DFT results

Formula	Case	Theory	Remark	Result
amorphous multicomponent oxide with In, Ga and Zn cations in a mole ratio of 2:1:1	O atom (of those within 4 Å) whose 1s level changes most at an O vacancy (charge 0)	r2SCAN with half a core hole	such values missed their lab check; a learned potential made the glass; some sites may ionize in a larger cell; some sites include a lasting rearrangement of the glass	16-site average of the O K-edge NEXAFS centroid shift with respect to the same atom in the defect-free cell -0.11 eV; O K-edge absorption centroid shift relative to the same atom without the defect, minimum over 16 sites -0.64 eV; ΔE_centroid (O K-edge XAS, same atom with defect minus without, max over 16 sites) 0.42 eV; O K-edge XAS centroid shift std. dev. (1σ, 16 sites) 0.26 eV; shift of the intensity-weighted mean energy of the oxygen K-edge absorption from the same atom's defect-free value, averaged across the 3 sites where the absorber is bound to 2 In and 1 Ga 0.19 eV; shift of the intensity-weighted mean energy of the oxygen K-edge absorption from the same atom's defect-free value, averaged across the 4 sites where the absorber is bound to 2 In and 1 Zn -0.19 eV
amorphous form of InGaZnO4	hydroxyl's O at interstitial H (charge +1)	LAK with a full core hole on r2SCAN geometries	such values missed their lab check; a learned potential made the glass; some sites aren't minima in HSE06; some sites include a lasting rearrangement of the glass	shift of the intensity-weighted mean energy of the oxygen K-edge absorption from the same atom's defect-free value, averaged across the 8 sites where the absorber is bound to 1 In and 1 Ga 1.00 eV; shift of the centroid of the O K-edge absorption (relative to the same atom without the defect, mean over the 8 sites where it's bonded to 1 In, 1 Ga and 1 Zn) 0.76 eV; shift of the intensity-weighted mean energy of the oxygen K-edge absorption from the same atom's defect-free value, averaged across the 4 sites where the absorber is bound to 1 In and 1 Zn 0.75 eV; shift of the intensity-weighted mean energy of the oxygen K-edge absorption from the same atom's defect-free value, averaged across the 11 sites where the absorber is bound to 1 In and 2 Zn 0.95 eV
amorphous multicomponent oxide with In, Ga and Zn cations in a mole ratio of 5:1:3	hydroxyl's O at interstitial H (charge +1)	r2SCAN with half a core hole	such values missed their lab check; a learned potential made the glass; some sites aren't minima in HSE06; some sites include a lasting rearrangement of the glass	16-site average of the O K-edge NEXAFS centroid shift with respect to the same atom in the defect-free cell 1.43 eV; O K-edge absorption centroid shift relative to the same atom without the defect, minimum over 16 sites 0.78 eV; ΔE_centroid (O K-edge XAS, same atom with defect minus without, max over 16 sites) 1.79 eV; O K-edge XAS centroid shift std. dev. (1σ, 16 sites) 0.24 eV; shift of the intensity-weighted mean energy of the oxygen K-edge absorption from the same atom's defect-free value, averaged across the 6 sites where the absorber is bound to 2 In and 1 Zn 1.26 eV; shift of the centroid of the O K-edge absorption (relative to the same atom without the defect, mean over the 5 sites where it's bonded to 3 In) 1.54 eV
amorphous In-Ga-Zn oxide (In:Ga:Zn = 1:1:4)	O atom (of those within 4 Å) whose 1s level changes most at an O vacancy (charge 0)	r2SCAN with half a core hole	such values missed their lab check; a learned potential made the glass; some sites may ionize in a larger cell; some sites include a lasting rearrangement of the glass	16-site average of the O K-edge NEXAFS centroid shift with respect to the same atom in the defect-free cell -0.19 eV; O K-edge absorption centroid shift relative to the same atom without the defect, minimum over 16 sites -0.64 eV; ΔE_centroid (O K-edge XAS, same atom with defect minus without, max over 16 sites) 0.07 eV; O K-edge XAS centroid shift std. dev. (1σ, 16 sites) 0.18 eV; shift of the intensity-weighted mean energy of the oxygen K-edge absorption from the same atom's defect-free value, averaged across the 4 sites where the absorber is bound to 1 Ga and 3 Zn -0.11 eV; shift of the centroid of the O K-edge absorption (relative to the same atom without the defect, mean over the 4 sites where it's bonded to 4 Zn) -0.21 eV
non-crystalline In-Ga oxide of metal composition In:Ga = 1:1	hydroxyl's O at interstitial H (charge +1)	LAK with a full core hole on r2SCAN geometries	such values missed their lab check; a learned potential made the glass; some sites include a lasting rearrangement of the glass	shift of the centroid of the O K-edge absorption (relative to the same atom without the defect, mean over the 3 sites where it's bonded to 3 In) 0.95 eV; shift of the intensity-weighted mean energy of the oxygen K-edge absorption from the same atom's defect-free value, averaged across the 4 sites where the absorber is bound to 1 In and 1 Ga 1.21 eV
non-crystalline In-Zn oxide of metal composition In:Zn = 1:1	hydroxyl's O at interstitial H (charge +1)	r2SCAN with a full core hole	such values missed their lab check; a learned potential made the glass; some sites aren't minima in HSE06; most sites include a lasting rearrangement of the glass	15-site average of the O K-edge NEXAFS centroid shift with respect to the same atom in the defect-free cell 1.04 eV; O K-edge absorption centroid shift relative to the same atom without the defect, minimum over 15 sites 0.72 eV; ΔE_centroid (O K-edge XAS, same atom with defect minus without, max over 15 sites) 1.65 eV; O K-edge XAS centroid shift std. dev. (1σ, 15 sites) 0.26 eV; shift of the intensity-weighted mean energy of the oxygen K-edge absorption from the same atom's defect-free value, averaged across the 5 sites where the absorber is bound to 2 In and 1 Zn 1.07 eV; shift of the centroid of the O K-edge absorption (relative to the same atom without the defect, mean over the 4 sites where it's bonded to 3 In) 1.12 eV
amorphous multicomponent oxide with In, Ga and Zn cations in a mole ratio of 3:1:2	hydroxyl's O at interstitial H (charge +1)	LAK with a full core hole on r2SCAN geometries	such values missed their lab check; a learned potential made the glass; some sites include a lasting rearrangement of the glass	16-site average of the O K-edge NEXAFS centroid shift with respect to the same atom in the defect-free cell 0.95 eV; O K-edge absorption centroid shift relative to the same atom without the defect, minimum over 16 sites 0.71 eV; ΔE_centroid (O K-edge XAS, same atom with defect minus without, max over 16 sites) 1.22 eV; O K-edge XAS centroid shift std. dev. (1σ, 16 sites) 0.19 eV; shift of the intensity-weighted mean energy of the oxygen K-edge absorption from the same atom's defect-free value, averaged across the 6 sites where the absorber is bound to 2 In and 1 Zn 0.90 eV; shift of the centroid of the O K-edge absorption (relative to the same atom without the defect, mean over the 3 sites where it's bonded to 3 In) 1.04 eV